DFT results

DFT (r2SCAN) predicts that MnFePd₃Ni₃ [Pmmm, orthorhombic] has an electronic density of states near the Fermi level (within about 0.4 eV) of 0.537 states/eV per atom, a degree of spin polarisation around EF of -46.95 % and a highest spin moment of any atom of 3.990 μB.
AM05 gives Sr₂Hf₂Pb₂Bi [Cc, monoclinic] an electronic density of states near the Fermi level (within about 0.4 eV) of 0.716 states/eV per atom.
r²SCAN+D3(BJ) predicts that Sn at the Nb position in HfTaNbC₃ [I4mm, tetragonal] (on 1 of 5 sublattice sites) has an electronic density of states near the Fermi level (within about 0.4 eV) of 0.271 states/eV per atom.
DFT-PBEsol predicts that Ga at the Si position in SiSn [R3̄m, rhombohedral] (on 1 of 14 sublattice sites) has an electronic density of states near the Fermi level (within about 0.4 eV) of 0.211 states/eV per atom.
DFT-PBEsol gives Fe at the Cu position (site 2 of 2) in CdCuO₂ [P3m1, trigonal] (25% Fe-doped) an electronic density of states near the Fermi level (within about 0.4 eV) of 0.547 states/eV per atom and a highest spin moment of any atom of 3.229 μB.
WC predicts that Ti₂CN [R3̄m, rhombohedral] has an electronic density of states near the Fermi level (within about 0.4 eV) of 0.337 states/eV per atom.
DFT-PBEsol predicts that a neutral N vacancy defect (next to 3 Ti and 3 Zr) in HfZrTiN₃ [P3m1, trigonal] (24-atom supercell) has an electronic density of states near the Fermi level (within about 0.4 eV) of 0.379 states/eV per atom.
DFT (LDA) gives TiMoN₂ [P6₃/mmc, hexagonal] an electronic density of states near the Fermi level (within about 0.4 eV) of 0.518 states/eV per atom.